Calculated properties

Task: estimate the LAK with a full core hole on r²SCAN geometries result for an O atom (neighbours Ga at 1.86 Å (which has 5 O), Ga at 1.89 Å (5 O), Ga at 1.91 Å (4 O)) in amorphous In-Ga mixed oxide with a molar In-to-Ga ratio of 1:5 (quenched sample no. 6, free of defects, convolved with a 1 eV broadening function, energies calibrated on the observed peak of ZnO) (remark: not checked against measurements; a learned potential made the glass).
Answer: O K-edge XANES peak height (absolute cross section, peak 1 of 3) 1.51 Mb, O K-edge XAS peak cross-section (peak 2 of 3) 0.65 Mb and O K-edge absorption cross section at the 3rd of 3 peaks 0.43 Mb

Q: What does r²SCAN with half a core hole give for an O atom (neighbours Ga at 1.83 Å (which has 4 O), Ga at 1.85 Å (4 O), Zn at 2.06 Å (4 O)) in a-InGaZnO4 (low density, 5.53 g/cc) (quenched sample no. 8, free of defects, convolved with a 1 eV broadening function, energies calibrated on the observed peak of ZnO) (remark: not checked against measurements; a learned potential made the glass)?
A: The O K-edge XANES peak height (absolute cross section, peak 1 of 4) is 1.13 Mb, the O K-edge XAS peak cross-section (peak 2 of 4) is 1.18 Mb, the O K-edge absorption cross section at the 3rd of 4 peaks is 0.54 Mb and the O K-edge XAS peak cross-section (peak 4 of 4) is 0.52 Mb.

Q: What does r²SCAN with half a core hole give for an O atom (neighbours In at 2.08 Å (which has 4 O), In at 2.22 Å (6 O), In at 2.25 Å (6 O), In at 2.31 Å (5 O)) in amorphous In-Zn mixed oxide with a molar In-to-Zn ratio of 2:1 (quenched sample no. 8, free of defects, convolved with a 1 eV broadening function, energies calibrated on the observed peak of ZnO) (remark: not checked against measurements; a learned potential made the glass)?
A: The O K-edge XANES peak height (absolute cross section, peak 1 of 3) is 1.13 Mb, the O K-edge XAS peak cross-section (peak 2 of 3) is 0.93 Mb and the O K-edge absorption cross section at the 3rd of 3 peaks is 0.46 Mb.

Task: estimate the r²SCAN with a full core hole result for an O atom (neighbours Ga at 1.95 Å (which has 5 O), Ga at 1.99 Å (5 O), Ga at 2.01 Å (5 O), Ga at 2.08 Å (6 O)) in In-Ga-Zn oxide (amorphous, 1:4:1 metal atomic ratio) (quenched sample no. 2, free of defects, convolved with a 1 eV broadening function, energies calibrated on the observed peak of ZnO) (remark: not checked against measurements; a learned potential made the glass).
Answer: O K-edge XANES peak height (absolute cross section, peak 1 of 2) 1.70 Mb and O K-edge XAS peak cross-section (peak 2 of 2) 0.85 Mb

Task: estimate the LAK with a full core hole on r²SCAN geometries result for an O atom (neighbours Ga at 1.86 Å (which has 4 O), Ga at 1.88 Å (5 O), Ga at 1.95 Å (5 O)) in amorphous Ga2O3 (a-Ga2O3) (quenched sample no. 6, free of defects, convolved with a 1 eV broadening function, energies calibrated on the observed peak of ZnO) (remark: not checked against measurements; a learned potential made the glass).
Answer: O K-edge XANES peak height (absolute cross section, peak 1 of 3) 1.18 Mb, O K-edge XAS peak cross-section (peak 2 of 3) 1.01 Mb and O K-edge absorption cross section at the 3rd of 3 peaks 0.58 Mb

Q: What does r²SCAN with half a core hole give for an O atom (neighbours Ga at 1.82 Å (which has 4 O), Ga at 1.89 Å (5 O), Ga at 2.00 Å (5 O)) in amorphous Ga-Zn oxide (Ga:Zn = 2:1) (defect-free, quenched sample 4, 1 eV broadening, energy scale calibrated to ZnO's measured peak) (remark: not checked against measurements; a learned potential made the glass)?
A: The O K-edge XANES peak height (absolute cross section, peak 1 of 3) is 1.28 Mb, the O K-edge XAS peak cross-section (peak 2 of 3) is 0.90 Mb and the O K-edge absorption cross section at the 3rd of 3 peaks is 0.49 Mb.

Q: What does LAK with a full core hole on r²SCAN geometries give for an O atom (of a hydroxyl; neighbours Ga at 1.94 Å (which has 5 O), Ga at 2.03 Å (6 O), Zn at 2.10 Å (4 O); H at 0.973 Å; 0.97 Å from the defect) at interstitial H (charge +1; as a hydroxyl; nearest metals Ga at 2.5 Å, Zn at 2.6 Å, Zn at 2.7 Å, Ga at 2.8 Å and Zn at 3.0 Å) in amorphous Ga-Zn mixed oxide with a molar Ga-to-Zn ratio of 1:2 (1 eV line broadening, absolute energy scale set by the measured peak of ZnO) (remark: not checked against measurements; a learned potential made the glass; includes a lasting rearrangement of the glass)?
A: The O K-edge XANES peak height (absolute cross section, peak 1 of 3) is 1.41 Mb, the O K-edge XAS peak cross-section (peak 2 of 3) is 0.71 Mb and the O K-edge absorption cross section at the 3rd of 3 peaks is 0.64 Mb.